Simulation summary

Formula	System	Functional	Remark	Result
Ir_4 on O-terminated TiN(111), O filling every site of the next N layer	most stable configuration found, no reaction with the surface	RPBE	the same calculation in r2SCAN+rVV10 missed its lab check; rests on an intact structure that is metastable against reacting with the surface; a cluster changed between flat and heaped in this method; an idealized termination; the flat form isn't level	energy gain per atom on clustering of isolated adatoms (positive if clustering is favorable) 2.72 eV; energy cost of splitting off one atom as an isolated adatom 4.28 eV
a 5-atom Co cluster on bare TaC(100)	lowest form found, unreacted with the surface	RPBE	the same calculation in r2SCAN+rVV10 missed its lab check; a larger cell may hold a lower, longer shape	energy gain per atom on clustering of isolated adatoms (positive if clustering is favorable) 0.90 eV; energy cost of splitting off one atom as an isolated adatom 1.20 eV; excess energy per atom relative to the bulk metal 0.79 eV; binding energy per atom relative to free atoms (positive = bound) 3.56 eV; energy to split into supported clusters of 3 and 2 atoms 1.29 eV
Sb2/W(110)	most stable configuration found, no reaction with the surface	PBEsol	the same calculation in r2SCAN+rVV10 missed its lab check	energy gain per atom on clustering of isolated adatoms (positive if clustering is favorable) -0.09 eV; energy cost of splitting off one atom as an isolated adatom -0.18 eV; binding energy per atom relative to free atoms (positive = bound) 4.96 eV
Pt_5 cluster supported on a WS2 monolayer	most stable configuration found, no reaction with the surface	r2SCAN+rVV10	this method missed its lab check	energy gain per atom on clustering of isolated adatoms (positive if clustering is favorable) 1.19 eV; energy cost of splitting off one atom as an isolated adatom 1.35 eV; excess energy per atom relative to the bulk metal 2.13 eV; binding energy per atom relative to free atoms (positive = bound) 3.98 eV; energy to split into supported clusters of 3 and 2 atoms 3.03 eV
Al_6/CH3–Si(111) (one CH3 on each top-layer Si atom)	most stable configuration found, no reaction with the surface	rev-vdW-DF2	the same calculation in r2SCAN+rVV10 missed its lab check	energy gain per atom on clustering of isolated adatoms (positive if clustering is favorable) 1.75 eV; excess energy per atom relative to the bulk metal 1.36 eV; binding energy per atom relative to free atoms (positive = bound) 1.99 eV; energy to split into supported clusters of 4 and 2 atoms 3.70 eV; energy to split into supported clusters of 3 and 3 atoms 3.75 eV
a 4-atom Ru cluster on bare α-Al2O3(0001)	lowest form found, unreacted with the surface	PBEsol	the same calculation in r2SCAN+rVV10 missed its lab check; the flat form isn't level	energy gain per atom on clustering of isolated adatoms (positive if clustering is favorable) 2.53 eV; energy cost of splitting off one atom as an isolated adatom 3.95 eV; excess energy per atom relative to the bulk metal 3.03 eV; binding energy per atom relative to free atoms (positive = bound) 4.74 eV; energy to split into supported clusters of 2 and 2 atoms 3.59 eV
a 6-atom Mn cluster on bare cubic TaN(100), distorted	lowest form found, unreacted with the surface	PBEsol	the same calculation in r2SCAN+rVV10 missed its lab check; a larger cell may hold a lower, longer shape; rests on an intact structure that is metastable against reacting with the surface; a soft, vacancy-free slab, unlike the real crystal	energy gain per atom on clustering of isolated adatoms (positive if clustering is favorable) 0.87 eV; energy cost of splitting off one atom as an isolated adatom 0.82 eV; binding energy per atom relative to free atoms (positive = bound) 3.39 eV; energy to split into supported clusters of 4 and 2 atoms 1.40 eV; energy to split into supported clusters of 3 and 3 atoms 1.83 eV
Cu3/Ir(111)	most stable configuration found, no reaction with the surface	r2SCAN+rVV10	this method missed its lab check	energy gain per atom on clustering of isolated adatoms (positive if clustering is favorable) 0.20 eV; energy cost of splitting off one atom as an isolated adatom 0.44 eV; excess energy per atom relative to the bulk metal 0.28 eV; binding energy per atom relative to free atoms (positive = bound) 3.86 eV
a 4-atom Fe cluster on monolayer WSe2	lowest form found, unreacted with the surface	HSE06+D3(BJ)//r2SCAN+rVV10	the same calculation in r2SCAN+rVV10 missed its lab check	energy gain per atom on clustering of isolated adatoms (positive if clustering is favorable) 1.06 eV; binding energy per atom relative to free atoms (positive = bound) 1.55 eV
Rh_2 cluster on α-cristobalite SiO2(101) (2.4 OSiMe3/nm², 2.4 OH/nm²)	most stable configuration found, no reaction with the surface	HSE06+D3(BJ)//r2SCAN+rVV10	the same calculation in r2SCAN+rVV10 missed its lab check; an atom lies within the surface; may include a change of the surface itself; rests on an intact structure that is metastable against reacting with the surface; the flat form isn't level	energy gain per atom on clustering of isolated adatoms (positive if clustering is favorable) 0.29 eV; energy cost of splitting off one atom as an isolated adatom 0.58 eV
Cu_2 on Ge(100)-(2×1) fully terminated by H at one H per dimer atom	most stable configuration found, no reaction with the surface	PBEsol	the same calculation in r2SCAN+rVV10 missed its lab check; an atom lies within the surface; includes the cost of raising sunken adatoms to the surface; rests on an intact structure that is metastable against reacting with the surface	energy gain per atom on clustering of isolated adatoms (positive if clustering is favorable) 0.27 eV; energy cost of splitting off one atom as an isolated adatom 0.54 eV
W_3 cluster supported on a MoS2 monolayer	most stable configuration found, no reaction with the surface	r2SCAN+rVV10	this method missed its lab check; rests on an intact structure that is metastable against reacting with the surface	energy gain per atom on clustering of isolated adatoms (positive if clustering is favorable) 2.02 eV; energy cost of splitting off one atom as an isolated adatom 3.31 eV; excess energy per atom relative to the bulk metal 4.41 eV; binding energy per atom relative to free atoms (positive = bound) 3.94 eV
cluster of 2 Ni atoms on the bare monoclinic HfO2(-111) surface	most stable configuration found, no reaction with the surface	HSE06+D3(BJ)//r2SCAN+rVV10	the same calculation in r2SCAN+rVV10 missed its lab check; rests on an intact structure that is metastable against reacting with the surface; the program warned about an electronic state	energy gain per atom on clustering of isolated adatoms (positive if clustering is favorable) 0.62 eV; energy cost of splitting off one atom as an isolated adatom 1.23 eV
cluster of 3 Ir atoms on a 1L h-BN sheet	most stable configuration found, no reaction with the surface	rev-vdW-DF2	the same calculation in r2SCAN+rVV10 missed its lab check	energy gain per atom on clustering of isolated adatoms (positive if clustering is favorable) 2.61 eV; energy cost of splitting off one atom as an isolated adatom 3.94 eV; excess energy per atom relative to the bulk metal 4.08 eV; binding energy per atom relative to free atoms (positive = bound) 3.63 eV
Ag3/Cu(111)	most stable configuration found, no reaction with the surface	PBEsol	the same calculation in r2SCAN+rVV10 missed its lab check	energy gain per atom on clustering of isolated adatoms (positive if clustering is favorable) 0.11 eV; energy cost of splitting off one atom as an isolated adatom 0.21 eV; excess energy per atom relative to the bulk metal 0.35 eV; binding energy per atom relative to free atoms (positive = bound) 2.73 eV
Cu3/Ti(0001)	most stable configuration found, no reaction with the surface	r2SCAN+rVV10	this method missed its lab check; the slab's magnetism may be an artefact	energy gain per atom on clustering of isolated adatoms (positive if clustering is favorable) 0.28 eV; energy cost of splitting off one atom as an isolated adatom 0.34 eV; excess energy per atom relative to the bulk metal 0.24 eV; binding energy per atom relative to free atoms (positive = bound) 3.90 eV
Ni_6 on clean GaN(10-10)	most stable configuration found, no reaction with the surface	rev-vdW-DF2	the same calculation in r2SCAN+rVV10 missed its lab check; the flat form isn't level	energy gain per atom on clustering of isolated adatoms (positive if clustering is favorable) 0.79 eV; energy cost of splitting off one atom as an isolated adatom 0.99 eV; excess energy per atom relative to the bulk metal 1.06 eV; energy to split into supported clusters of 4 and 2 atoms 1.19 eV; energy to split into supported clusters of 3 and 3 atoms 1.16 eV
Sn_2 on clean MgO(100)	most stable configuration found, no reaction with the surface	HSE06+D3(BJ)//r2SCAN+rVV10	the same calculation in r2SCAN+rVV10 missed its lab check; the program warned about an electronic state	energy gain per atom on clustering of isolated adatoms (positive if clustering is favorable) 0.87 eV; energy cost of splitting off one atom as an isolated adatom 1.74 eV
Bi6/Ta(110)	most stable configuration found, no reaction with the surface	RPBE	the same calculation in r2SCAN+rVV10 missed its lab check; a larger cell may hold a lower, longer shape	energy gain per atom on clustering of isolated adatoms (positive if clustering is favorable) -0.03 eV; energy cost of splitting off one atom as an isolated adatom -0.19 eV; binding energy per atom relative to free atoms (positive = bound) 3.59 eV; energy to split into supported clusters of 4 and 2 atoms -0.30 eV; energy to split into supported clusters of 3 and 3 atoms -0.33 eV
adsorbed Au2 cluster on otherwise adsorbate-free wurtzite ZnO(10-10)	most stable configuration found, no reaction with the surface	r2SCAN+rVV10	this method missed its lab check	energy gain per atom on clustering of isolated adatoms (positive if clustering is favorable) 0.88 eV; energy cost of splitting off one atom as an isolated adatom 1.77 eV; excess energy per atom relative to the bulk metal 1.17 eV; binding energy per atom relative to free atoms (positive = bound) 2.65 eV
Ag_3 cluster on graphene	most stable configuration found, no reaction with the surface	PBEsol	the same calculation in r2SCAN+rVV10 missed its lab check; a cluster changed between flat and heaped in this method	energy gain per atom on clustering of isolated adatoms (positive if clustering is favorable) 1.15 eV; energy cost of splitting off one atom as an isolated adatom 1.34 eV; excess energy per atom relative to the bulk metal 1.84 eV; binding energy per atom relative to free atoms (positive = bound) 1.25 eV
a 6-atom Ir cluster on Rh(111)	lowest form found, unreacted with the surface	PBEsol	the same calculation in r2SCAN+rVV10 missed its lab check; a larger cell may hold a lower, longer shape	energy gain per atom on clustering of isolated adatoms (positive if clustering is favorable) 1.32 eV; energy cost of splitting off one atom as an isolated adatom 2.10 eV; excess energy per atom relative to the bulk metal 1.20 eV; binding energy per atom relative to free atoms (positive = bound) 7.18 eV; energy to split into supported clusters of 4 and 2 atoms 2.80 eV; energy to split into supported clusters of 3 and 3 atoms 2.80 eV